DFT results

compound, space group, functional, cell volume per atom [Å³/atom]
Zr8Co2FeNi, "P422, tetragonal", r2SCAN, 18.5
In2Ga2S5Se, "C2, monoclinic", HSE06, 20.7